First-principles data

| Formula | Symmetry | Case | Method | Remark | Result |
|---|---|---|---|---|---|
| bare RuAl (110) substrate | - | C atom (in C4F3; bonded to 2 C, and to Ru of the surface) of reacted hexafluorobutadiene (split into 3 × F (on Al and Ru) and C4F3 (on Al and Ru)), θ = 1.00 nm⁻² | r2SCAN ΔSCF on r2SCAN+rVV10 geometries | not checked against measurements; other products may be lower | core-level C 1s binding-energy shift (relative to C bonded to 2 C and F in gaseous C4F6, after adding the adsorbate-free surface's work function) -5.13 eV; initial-state part of the C 1s shift (relative to C bonded to 2 C and F in gaseous C4F6, after adding the adsorbate-free surface's work function) -1.79 eV; final-state (screening) part of the C 1s shift (relative to C bonded to 2 C and F in gaseous C4F6, after adding the adsorbate-free surface's work function) -3.34 eV |
| restructured a-Al2O3 with F after adsorption of 0.9 HF molecules per nm² | - | reaction HF(g) → HF(surface, split or whole), A = 1.11 nm² per surface cell | r2SCAN+rVV10 | not checked against measurements; a rebuilt layer, which a real surface needn't reach; one patch of a glass that a learned potential made | avg. reaction energy, zero to current coverage -1.71 eV |
| otherwise hydrogen-terminated Si(001) 2x1 surface | - | reaction SiHCl3(g) → SiHCl2* + Cl* (dissociative adsorption; SiHCl2 goes to the C atom and Cl to the Si atom) at the two atoms of one dimer (bare Si and bare C), lateral cell area of 2.36 nm² | r2SCAN+rVV10 | this method missed its lab check on barriers | energy barrier measured from the adsorbed state 0.26 eV; saddle-point energy relative to the separated reactants -0.13 eV; activation energy of the reverse reaction 2.37 eV; effective energy barrier (largest climb from any state to any later state on the path) 0.26 eV |
| isolated neutral F–Tc diatomic system | - | lowest electronic state found, classical scattering, repulsive part of the potential, vs. center-of-mass energy | scalar-relativistic ωB97M-V | not checked against measurements | momentum-transfer cross section at 100 eV 2.66 Å²; momentum-transfer cross section at 300 eV 1.63 Å²; momentum-transfer cross section at 1000 eV 0.855 Å²; momentum-transfer cross section at 3000 eV 0.394 Å² |
| Ta2C | P-3m1 | Al migration by the vacancy mechanism, on Ta's site, paired with a vacancy of Ta | PBEsol on r2SCAN geometries | the same calculation in r2SCAN missed its lab check | activation energy for diffusion with a frozen-in vacancy concentration 2.84 eV |
| HfZrO4 | Pc | interstitial H next to interstitial H, polar orthorhombic phase, Hf and Zr in alternate (001) planes, charge 0, atom: Hf with 7 O at 2.08 to 2.26 Å and 1 H at 2.43 Å, 2.4 Å from the defect | r2SCAN | - | ground-state partial charge on hafnium from Bader analysis 2.65 e; Δq_Bader(Hf) relative to the pristine bulk -0.01 e |
| bare Mo(110) | - | surface Mo atom (bonded to 10 Mo, and to 2 C of the adsorbate; 0.1 Å above the adsorbate-free surface's top heavy atom) beside the adsorbed product of the step aniline → NHPh* + H* (aniline dissociates at a bond to H), coverage 0.89 per nm² | PBEsol ΔSCF on r2SCAN+rVV10 geometries | its lab check passed, but had no case like this; the product may have lower forms | Mo 3d5/2 binding energy (referenced to the Fermi level, calibrated to one measured line) 227.84 eV; ΔBE(Mo 3d5/2) vs. the substrate peak -0.05 eV |
| amorphous MoO3 with an OH density of 4.1 nm⁻², as a model of native Mo oxide | - | MoO2Cl2 adsorbed, slab cell with a surface area of 1.46 nm² | r2SCAN+rVV10 | one patch of a glass that a learned potential made | d(Mo_ads–O_surf), shortest 2.22 angstrom; d(O_ads–H_surf), shortest 1.77 angstrom; maximum Mo-O bond strain in the molecule on adsorption 4 %; adsorbate net charge from Bader analysis -0.01 e |
| gaseous ReF4 | - | name: rhenium tetrafluoride | B2GP-PLYP-D3(BJ)//ωB97X-D3(BJ) | not checked against measurements | IE_v 10.82 eV; adiabatic ionisation energy 9.74 eV; vertical electron affinity 2.96 eV |
| conversion of aqueous [Cu(H2O)4]⁺ and CN⁻ into dissolved [Cu(CN)(H2O)3] plus H2O | - | ligand, in any protonation state: cyanide | r2SCAN-D4/SMD//B3LYP-D4 with 12 explicit outer waters | the same calculation in ωB97M-V/SMD missed its lab check; the method's mean absolute error on like measurements is 1.9 log units | common logarithm of the equilibrium binding constant at 25 °C 18.4 |
| dissociative ionization of gaseous ReH3 into ReH2 + H⁺ + 2 e⁻ by electron impact | - | - | PBE0-D3(BJ)//ωB97X-D3(BJ) | not checked against measurements; a ground state's spin is unsure | 0 K thermochemical limit for the reaction 16.24 eV |
| Ru(EtCp) adsorbed on Ru(0001) | - | - | RPBE//rev-vdW-DF2 | the same calculation in rev-vdW-DF2 missed its lab check | formation energy (reference species: Ru(s), CH4(g), H2(g)) 7.75 eV |